{"compound": "SnNi2La2", "space_group": "Immm", "method": "PBEsol+DMFT", "largest paramagnetic-state d-shell local moment at long times [μB]": 0.061, "highest instantaneous on-site magnetic moment of the d electrons [μB]": 1.001, "mass enhancement m*/m": 1.185}
{"compound": "Cu2NiPbO4", "space_group": "P2/m", "system": "on the lattice of Cu2NiSnO4", "method": "PBEsol+DMFT", "largest paramagnetic-state d-shell local moment at long times [μB]": 1.853, "highest instantaneous on-site magnetic moment of the d electrons [μB]": 1.899}
{"compound": "Zr2TiIr2In3", "space_group": "Amm2", "method": "PBEsol+DMFT", "largest paramagnetic-state d-shell local moment at long times [μB]": 0.070, "highest instantaneous on-site magnetic moment of the d electrons [μB]": 1.575, "mass enhancement m*/m": 1.037}
{"compound": "Ir4Mn", "space_group": "I4/m", "method": "PBEsol+DMFT", "remark": "not the ground state", "largest paramagnetic-state d-shell local moment at long times [μB]": 2.821, "highest instantaneous on-site magnetic moment of the d electrons [μB]": 3.208}
{"compound": "RuScSr2O6", "space_group": "Fm-3m", "method": "PBEsol+DMFT", "remark": "not the ground state", "largest paramagnetic-state d-shell local moment at long times [μB]": 2.305, "highest instantaneous on-site magnetic moment of the d electrons [μB]": 2.628}
{"compound": "Co3N", "space_group": "P6322", "system": "+1.5% uniaxial strain along [0001]", "method": "PBEsol+DMFT", "largest paramagnetic-state d-shell local moment at long times [μB]": 0.583, "highest instantaneous on-site magnetic moment of the d electrons [μB]": 1.579, "mass enhancement m*/m": 2.199}
{"compound": "wurtzite MnO", "method": "PBEsol+DMFT", "remark": "not the ground state", "largest paramagnetic-state d-shell local moment at long times [μB]": 4.830, "highest instantaneous on-site magnetic moment of the d electrons [μB]": 4.847}
{"compound": "stannite InMn2CuSe4", "method": "PBEsol+DMFT", "largest paramagnetic-state d-shell local moment at long times [μB]": 4.809, "highest instantaneous on-site magnetic moment of the d electrons [μB]": 4.829}
{"compound": "Ni9InSb2", "space_group": "P-3m1", "method": "PBEsol+DMFT", "largest paramagnetic-state d-shell local moment at long times [μB]": 0.086, "highest instantaneous on-site magnetic moment of the d electrons [μB]": 0.985, "mass enhancement m*/m": 1.505}
{"compound": "TiAs", "space_group": "P63/mmc", "method": "PBEsol+DMFT", "largest paramagnetic-state d-shell local moment at long times [μB]": 0.104, "highest instantaneous on-site magnetic moment of the d electrons [μB]": 1.617, "mass enhancement m*/m": 1.199}
{"compound": "TiBaAs2", "space_group": "P63/mmc", "system": "(0001) biaxial strain, ε = +3.6%", "method": "PBEsol+DMFT", "largest paramagnetic-state d-shell local moment at long times [μB]": 0.076, "highest instantaneous on-site magnetic moment of the d electrons [μB]": 1.487, "mass enhancement m*/m": 1.111}
{"compound": "Mn4Rh4BiSb3", "space_group": "P-43m", "method": "PBEsol+DMFT", "largest paramagnetic-state d-shell local moment at long times [μB]": 3.745, "highest instantaneous on-site magnetic moment of the d electrons [μB]": 3.874}
{"compound": "TaVMg2N4", "space_group": "P2/m", "system": "cell parameters taken from Mg2TiTaN4", "method": "PBEsol+DMFT", "largest paramagnetic-state d-shell local moment at long times [μB]": 1.480, "highest instantaneous on-site magnetic moment of the d electrons [μB]": 2.069, "mass enhancement m*/m": 3.412}
{"compound": "L21 AlRu2Nb", "method": "PBEsol+DMFT", "largest paramagnetic-state d-shell local moment at long times [μB]": 0.066, "highest instantaneous on-site magnetic moment of the d electrons [μB]": 1.650}
{"compound": "AlB2-type MnB2", "system": "uniaxially strained by +1.5% along [1-100]", "method": "PBEsol+DMFT", "largest paramagnetic-state d-shell local moment at long times [μB]": 1.827, "highest instantaneous on-site magnetic moment of the d electrons [μB]": 2.508}
{"compound": "VHfGe2", "space_group": "Imm2", "method": "PBEsol+DMFT", "largest paramagnetic-state d-shell local moment at long times [μB]": 0.725, "highest instantaneous on-site magnetic moment of the d electrons [μB]": 2.052, "mass enhancement m*/m": 1.440}
{"compound": "Pt5Cr", "space_group": "P-62m", "method": "PBEsol+DMFT", "remark": "not the ground state", "largest paramagnetic-state d-shell local moment at long times [μB]": 3.125, "highest instantaneous on-site magnetic moment of the d electrons [μB]": 3.486}
{"compound": "Cu2PtCo", "space_group": "C2/m", "method": "PBEsol+DMFT", "largest paramagnetic-state d-shell local moment at long times [μB]": 1.417, "highest instantaneous on-site magnetic moment of the d electrons [μB]": 1.835, "mass enhancement m*/m": 4.138}
{"compound": "Ti2WAl", "space_group": "P4/mmm", "method": "PBEsol+DMFT", "largest paramagnetic-state d-shell local moment at long times [μB]": 0.071, "highest instantaneous on-site magnetic moment of the d electrons [μB]": 1.613, "mass enhancement m*/m": 1.093}
{"compound": "VMgGe", "space_group": "P4/nmm", "system": "6 GPa", "method": "PBEsol+DMFT", "largest paramagnetic-state d-shell local moment at long times [μB]": 0.232, "highest instantaneous on-site magnetic moment of the d electrons [μB]": 1.897, "mass enhancement m*/m": 1.298}
{"compound": "AgRuO3", "space_group": "Pmmm", "method": "PBEsol+DMFT", "largest paramagnetic-state d-shell local moment at long times [μB]": 0.465, "highest instantaneous on-site magnetic moment of the d electrons [μB]": 1.622, "mass enhancement m*/m": 1.315}
{"compound": "Ta2WRu", "space_group": "Fm-3m", "method": "PBEsol+DMFT", "largest paramagnetic-state d-shell local moment at long times [μB]": 0.045, "highest instantaneous on-site magnetic moment of the d electrons [μB]": 1.506, "mass enhancement m*/m": 1.035}
{"compound": "ferroelectric LiNbO3", "space_group": "R3c", "method": "PBEsol+DMFT", "largest paramagnetic-state d-shell local moment at long times [μB]": 0.000, "highest instantaneous on-site magnetic moment of the d electrons [μB]": 1.359}
{"compound": "YRu2GeAs", "space_group": "I4mm", "method": "PBEsol+DMFT", "largest paramagnetic-state d-shell local moment at long times [μB]": 0.019, "highest instantaneous on-site magnetic moment of the d electrons [μB]": 1.454, "mass enhancement m*/m": 1.082}
{"compound": "Mn4NiCo3", "space_group": "Im-3m", "method": "PBEsol+DMFT", "largest paramagnetic-state d-shell local moment at long times [μB]": 3.364, "highest instantaneous on-site magnetic moment of the d electrons [μB]": 3.561}
{"compound": "stannite SnMnCu2S4", "system": "(110) biaxial strain, ε = +1%", "method": "PBEsol+DMFT", "largest paramagnetic-state d-shell local moment at long times [μB]": 4.475, "highest instantaneous on-site magnetic moment of the d electrons [μB]": 4.521}
{"compound": "TaNi6Sb", "space_group": "Cmmm", "system": "cell parameters taken from Ni6BiSb", "method": "PBEsol+DMFT", "largest paramagnetic-state d-shell local moment at long times [μB]": 0.085, "highest instantaneous on-site magnetic moment of the d electrons [μB]": 1.008, "mass enhancement m*/m": 1.360}
{"compound": "Ba2CrSbO6", "space_group": "Fm-3m", "system": "-0.75% biaxial strain in the (111) plane", "method": "PBEsol+DMFT", "largest paramagnetic-state d-shell local moment at long times [μB]": 2.945, "highest instantaneous on-site magnetic moment of the d electrons [μB]": 3.075}
{"compound": "Pt8Co", "space_group": "I4/mmm", "system": "(001) biaxial strain, ε = +0.75%", "method": "PBEsol+DMFT", "largest paramagnetic-state d-shell local moment at long times [μB]": 1.811, "highest instantaneous on-site magnetic moment of the d electrons [μB]": 2.013}
{"compound": "Ru2GaAl", "space_group": "Fm-3m", "method": "PBEsol+DMFT", "largest paramagnetic-state d-shell local moment at long times [μB]": 0.139, "highest instantaneous on-site magnetic moment of the d electrons [μB]": 1.437, "mass enhancement m*/m": 1.210}
{"compound": "rutile VO2", "space_group": "P42/mnm", "method": "PBEsol+DMFT", "largest paramagnetic-state d-shell local moment at long times [μB]": 0.655, "highest instantaneous on-site magnetic moment of the d electrons [μB]": 1.573, "mass enhancement m*/m": 2.021}
{"compound": "NiCo3", "space_group": "Pm-3m", "system": "on the lattice of MoCo3", "method": "PBEsol+DMFT", "largest paramagnetic-state d-shell local moment at long times [μB]": 1.141, "highest instantaneous on-site magnetic moment of the d electrons [μB]": 1.726, "mass enhancement m*/m": 3.085}